DFT results

We ran GGA-PBEsol on Rh(111)-supported Au2 cluster (lowest-energy isomer identified, without surface reaction) (remark: the same calculation in r2SCAN+rVV10 missed its lab check) and found that its binding energy per atom against isolated adatoms (positive if bound) is 0.10 eV, its energy to detach one atom as an isolated adatom is 0.21 eV, its energy per atom relative to the bulk metal is 0.25 eV and its binding energy per atom against free atoms (positive if bound) is 3.48 eV. When a 2-atom silver cluster supported on hydroxylated α-Al2O3(0001) bearing 15.3 bridging OH per square nanometre (lowest-energy isomer identified, without surface reaction) is calculated with rev-vdW-DF2 (remark: the same calculation in r2SCAN+rVV10 missed its lab check), the binding energy per atom against isolated adatoms (positive if bound) is 0.86 eV, the energy to detach one atom as an isolated adatom is 1.71 eV, the energy per atom relative to the bulk metal is 1.44 eV and the binding energy per atom against free atoms (positive if bound) is 1.33 eV. When Ag5 cluster adsorbed on the bare TiN(111) surface with Ti termination (lowest-energy isomer identified, without surface reaction) is calculated with r2SCAN+rVV10 (remark: this method missed its lab check; the program warned about an electronic state; the slab's magnetism may be an artefact), the binding energy per atom against isolated adatoms (positive if bound) is 0.18 eV, the energy per atom relative to the bulk metal is -0.24 eV, the binding energy per atom against free atoms (positive if bound) is 3.41 eV and the energy to split into adsorbed clusters of 3 and 2 atoms is 0.30 eV. When a cluster of 4 Mo atoms on the clean β-Si3N4(0001) surface (lowest-energy isomer identified, without surface reaction) is calculated with HSE06+D3(BJ)//r2SCAN+rVV10 (remark: the same calculation in r2SCAN+rVV10 missed its lab check; an atom lies within the surface; the surface is metastable, as it has a lower form), the binding energy per atom against isolated adatoms (positive if bound) is -0.15 eV, the binding energy per atom against free atoms (positive if bound) is 5.10 eV and the energy to split into adsorbed clusters of 2 and 2 atoms is -0.37 eV. We ran rev-vdW-DF2 on Ag2 cluster on H-terminated Si(111) (one H per top Si atom) (lowest-energy isomer identified, without surface reaction) (remark: the same calculation in r2SCAN+rVV10 missed its lab check) and found that its binding energy per atom against isolated adatoms (positive if bound) is 0.72 eV, its energy to detach one atom as an isolated adatom is 1.43 eV, its energy per atom relative to the bulk metal is 1.58 eV and its binding energy per atom against free atoms (positive if bound) is 1.18 eV. When a 3-atom Pt cluster on Ir(111) (lowest form found, unreacted with the surface) is calculated with RPBE (remark: the same calculation in r2SCAN+rVV10 missed its lab check), the binding energy per atom against isolated adatoms (positive if bound) is 0.24 eV, the energy to detach one atom as an isolated adatom is 0.53 eV, the energy per atom relative to the bulk metal is 0.36 eV and the binding energy per atom against free atoms (positive if bound) is 4.47 eV. When a cluster of 5 Ni atoms on a MoS2 monolayer (lowest-energy isomer identified, without surface reaction) is calculated with rev-vdW-DF2 (remark: the same calculation in r2SCAN+rVV10 missed its lab check), the binding energy per atom against isolated adatoms (positive if bound) is 0.12 eV, the energy to detach one atom as an isolated adatom is 0.21 eV, the energy per atom relative to the bulk metal is 1.33 eV and the energy to split into adsorbed clusters of 3 and 2 atoms is 0.27 eV. When a 4-atom copper nucleus on the clean TiC(100) surface (lowest-energy isomer identified, without surface reaction) is calculated with RPBE (remark: the same calculation in r2SCAN+rVV10 missed its lab check), the binding energy per atom against isolated adatoms (positive if bound) is 0.61 eV, the energy to detach one atom as an isolated adatom is 0.87 eV, the energy per atom relative to the bulk metal is 0.63 eV, the binding energy per atom against free atoms (positive if bound) is 2.41 eV and the energy to split into adsorbed clusters of 2 and 2 atoms is 1.22 eV. We ran RPBE on a 5-atom Ag cluster on bare cubic TaN(100), distorted (lowest form found, unreacted with the surface) (remark: the same calculation in r2SCAN+rVV10 missed its lab check; a larger cell may hold a lower, longer shape; a soft, vacancy-free slab, unlike the real crystal) and found that its binding energy per atom against isolated adatoms (positive if bound) is 0.23 eV, its energy to detach one atom as an isolated adatom is 0.38 eV, its energy per atom relative to the bulk metal is 0.47 eV, its binding energy per atom against free atoms (positive if bound) is 1.55 eV and its energy to split into adsorbed clusters of 3 and 2 atoms is 0.50 eV. When a 2-atom iridium nucleus on the clean GaN(10-10) surface (lowest-energy isomer identified, without surface reaction) is calculated with rev-vdW-DF2 (remark: the same calculation in r2SCAN+rVV10 missed its lab check), the binding energy per atom against isolated adatoms (positive if bound) is 1.09 eV, the energy to detach one atom as an isolated adatom is 2.17 eV, the energy per atom relative to the bulk metal is 2.66 eV and the binding energy per atom against free atoms (positive if bound) is 5.05 eV. We ran r2SCAN+rVV10 on the Mo_2 cluster on Ru(0001) with a 1/4 ML (2×2) O overlayer in hcp hollow sites (lowest-energy isomer identified, without surface reaction) (remark: this method missed its lab check; rests on an intact structure that is metastable against reacting with the surface; the slab's magnetism may be an artefact) and found that its binding energy per atom against isolated adatoms (positive if bound) is 0.45 eV, its energy to detach one atom as an isolated adatom is 0.90 eV, its energy per atom relative to the bulk metal is 1.83 eV and its binding energy per atom against free atoms (positive if bound) is 4.15 eV. We ran GGA-PBEsol on a 6-atom Ni cluster on monolayer 1T-HfS2 (lowest form found, unreacted with the surface) (remark: the same calculation in r2SCAN+rVV10 missed its lab check; a larger cell may hold a lower, longer shape; rests on an intact structure that is metastable against reacting with the surface; the flat form isn't level) and found that its binding energy per atom against isolated adatoms (positive if bound) is -0.48 eV, its energy to detach one atom as an isolated adatom is -0.81 eV, its energy per atom relative to the bulk metal is 0.69 eV, its binding energy per atom against free atoms (positive if bound) is 4.77 eV, its energy to split into adsorbed clusters of 4 and 2 atoms is -0.36 eV and its energy to split into adsorbed clusters of 3 and 3 atoms is -0.68 eV. When a 4-atom ruthenium cluster on the bare (110) surface of rutile TiO2 (lowest-energy isomer identified, without surface reaction) is calculated with GGA-PBEsol (remark: the same calculation in r2SCAN+rVV10 missed its lab check; depends on the slab's thickness), the binding energy per atom against isolated adatoms (positive if bound) is 1.72 eV, the energy to detach one atom as an isolated adatom is 2.91 eV, the energy per atom relative to the bulk metal is 2.74 eV, the binding energy per atom against free atoms (positive if bound) is 5.03 eV and the energy to split into adsorbed clusters of 2 and 2 atoms is 1.95 eV. When the Ir_3 cluster on H-terminated Si0.5Ge0.5(100)-(2×1) (one H per dimer atom) (lowest-energy configuration found, surface reaction allowed) is calculated with r2SCAN+rVV10 (remark: this method missed its lab check; may include a change of the surface itself; it reacts with the surface, and a lower structure may well be missing), the binding energy per atom against isolated adatoms (positive if bound) is 1.04 eV, the energy per atom relative to the bulk metal is 0.96 eV and the binding energy per atom against free atoms (positive if bound) is 6.62 eV. When a cluster of 4 Ru atoms on a 1L h-BN sheet (lowest-energy isomer identified, without surface reaction) is calculated with r2SCAN+rVV10 (remark: this method missed its lab check), the binding energy per atom against isolated adatoms (positive if bound) is 2.09 eV, the energy to detach one atom as an isolated adatom is 3.08 eV, the energy per atom relative to the bulk metal is 3.69 eV, the binding energy per atom against free atoms (positive if bound) is 2.98 eV and the energy to split into adsorbed clusters of 2 and 2 atoms is 4.01 eV. When a cluster of 3 Ta atoms on a WS2 monolayer (lowest-energy isomer identified, without surface reaction) is calculated with GGA-PBEsol (remark: the same calculation in r2SCAN+rVV10 missed its lab check; rests on an intact structure that is metastable against reacting with the surface), the binding energy per atom against isolated adatoms (positive if bound) is 2.67 eV, the energy per atom relative to the bulk metal is 3.48 eV and the binding energy per atom against free atoms (positive if bound) is 5.45 eV.